formula, space group, system, functional, remark, result
beta-Ga2O3, C2/m, "B on Ga's site, on the 4i site with 4 O neighbours at a mean 1.85 Å", HSE, -, "relaxation energy E_rel (electron capture, initial charge +1) 1.33 eV; avg. phonon energy (e⁻ capture at q = +1) 61 meV; Huang–Rhys factor (lower bound) for electron capture in the +1 charge state 21.9; classical electron capture barrier for charge state +1 0.76 eV; PL peak position for radiative electron capture by the +1 charge state 2.01 eV"
gaseous CF3CHF, -, "name: 1,2,2,2-tetrafluoroethyl radical", G0W0@ωB97X-D3(BJ)//ωB97X-D3(BJ), not checked against measurements, "IE of occupied level 13, numbered from the top with degenerate levels merged 26.1 eV; IE of occupied level 14, numbered from the top with degenerate levels merged 38.5 eV; IE of occupied level 15, numbered from the top with degenerate levels merged 39.6 eV; IE of occupied level 16, numbered from the top with degenerate levels merged 41.4 eV"
o-hafnia, Pca2_1, "Y_Hf-Zr_Hf complex, charge 0, spin 1/2, about C1 symmetry, nucleus: Y with 7 O at 2.15 to 2.43 Å, part of the defect, 4.67 Å from the atom with the most spin", PBEsol on HSE06 geometries, the electron may be partly the host's own, Voronoi atomic spin population ρ 0.004 electrons
Si (silicon), -, "In_Si-Pt_Si complex, charge 0, spin 1/2, about Cs symmetry, nucleus: Si with 1 Pt at 2.34 Å and 3 Si at 2.34 to 2.35 Å, with the most spin", PBEsol on HSE06 geometries, -, Voronoi atomic spin population ρ 0.156 electrons
"ε-TaN(10-11), N-terminated, with one N at 0.8 Å depth replaced by Ni", -, optimized geometry has Ni off its nominal site, rev-vdW-DF2, -, Δz of Ni from the topmost clean-surface atoms (positive outward) 0.23 Å; Δr(Ni) relative to the lattice site 1.19 Å; nearest Ni–N separation 2.11 Å; nearest Ni–Ta separation 2.47 Å; Bader effective charge of Ni -0.58 e; maximum host-atom displacement Δr_max 0.15 Å
C (carbon), Fd-3m, "Be_C-v_C complex, total magnetization (μB): 1 for q = +1, 0 for q = 0", DD-r²SCAN, such values missed their lab check, PL band width W(0 K) for electron capture by the +1 state 0.26 eV
non-crystalline In–Ga–Zn oxide with [In]:[Ga]:[Zn] = 3:1:1, -, "Ga atom (with a share of the trapped electrons; neighbours O at 1.86, 1.93 and 1.93 Å; nearest metal Ga at 2.45 Å; 2.62 Å from the defect) at interstitial H (charge -1; as a hydroxyl; nearest metals Zn at 2.5 Å, In at 2.6 Å, In at 2.6 Å, Ga at 2.6 Å and In at 2.9 Å)", HSE06 on r²SCAN geometries, "such values missed their lab check; a learned potential made the glass; metals trap two of the electrons, and in HSE06 such forms are almost never as stable as charge +1; includes a lasting rearrangement of the glass", ⁷¹Ga C_Q -35.6 MHz; quadrupolar asymmetry 0.33
rocksalt-structured AlN with 12.5% of its cation sites taken by Mg and 12.5% by Zr, -, "zero stress, one Al36Mg6Zr6N48 special quasirandom structure (SQS)", r²SCAN, the same calculation in r2SCAN+rVV10 missed its lab check, relative energy (wurtzite phase = 0) 197.3 meV per formula unit